amorphous Ga-Zn mixed oxide with a molar Ga-to-Zn ratio of 5:1, H atom (neighbours Ga at 1.62 Å (which has 4 O), Ga at 1.80 Å (3 O); nearest O at 2.52 and 2.63 Å) at an O vacancy holding one H (charge 0; as H on metal; the missing O was bonded to 3 Ga and 1 Zn; nearest metals Ga at 1.6 Å, Ga at 1.9 Å, Ga at 2.0 Å, Zn at 2.6 Å and Ga at 3.5 Å) by r2SCAN (remark: a learned potential made the glass; this form is never the stable one in HSE06) → s-orbital spin population in the atom's PAW sphere 0.030 electrons